Simulation summary

When an O atom (neighbours Zn at 1.90 Å (which has 3 O), Zn at 2.00 Å (4 O), In at 2.17 Å (5 O); 2.03 Å from the defect) at an O vacancy (charge +2; the missing O was bonded to 1 In and 3 Zn; nearest metals Zn at 2.2 Å, In at 2.2 Å, Zn at 2.4 Å, Zn at 2.5 Å and Zn at 3.3 Å) in glassy InGaZnO4 is calculated with DFT (r2SCAN) (remark: such values missed their lab check; a learned potential made the glass), the ¹⁷O quadrupolar coupling constant C_Q is 2.30 MHz and the asymmetry parameter η of the electric field gradient tensor is 0.73.